Sr₂UZnO₆ in Fm-3m, No. 225
functional: PBEsol+U
lowest q = 0 optical phonon frequency ν_opt (minus sign if imaginary): -182.2 cm^-1

C₂N₄O₄S₃ in C2/c, No. 15, at 4.5 GPa
functional: rVV10
lowest q = 0 optical phonon frequency ν_opt (minus sign if imaginary): 61.52 cm^-1

TiTaCr₄ in F-43m, No. 216
functional: SevenNet-0 (machine-learned potential)
lowest q = 0 optical phonon frequency ν_opt (minus sign if imaginary): 121.2 cm^-1

AuAlSiO₄ in I-4, No. 82
functional: DFT (LDA)
lowest q = 0 optical phonon frequency ν_opt (minus sign if imaginary): 10.14 cm^-1

ScBi₂O₄Cl in P4/mmm, No. 123
functional: DFT-r2SCAN
lowest q = 0 optical phonon frequency ν_opt (minus sign if imaginary): 51.37 cm^-1

Mg₂NiCd in Fm-3m, No. 225
functional: DFT-PBEsol
lowest q = 0 optical phonon frequency ν_opt (minus sign if imaginary): 87.29 cm^-1

TaW₃Ni₂ in Cmmm, No. 65
functional: DFT-PBEsol
lowest q = 0 optical phonon frequency ν_opt (minus sign if imaginary): 50.88 cm^-1

C₁₈H₁₀Te₄ in P-1, No. 2
functional: rVV10
lowest q = 0 optical phonon frequency ν_opt (minus sign if imaginary): 27.17 cm^-1

ZnTaNi₂ in P4/mmm, No. 123
functional: SevenNet-l3i5 (machine-learned potential)
lowest q = 0 optical phonon frequency ν_opt (minus sign if imaginary): 88.98 cm^-1

CoCuO3 in C2/m
functional: CHGNet 0.3.0 (machine-learned potential)
lowest q = 0 optical phonon frequency ν_opt (minus sign if imaginary): 55.36 cm^-1

CrCo₂Ni₉ in P4/mmm, No. 123
functional: MEAM (force field)
lowest q = 0 optical phonon frequency ν_opt (minus sign if imaginary): 108.9 cm^-1

MgSnPSb in I2₁2₁2₁, No. 24
functional: PET-OMat-S (machine-learned potential)
lowest q = 0 optical phonon frequency ν_opt (minus sign if imaginary): 63.21 cm^-1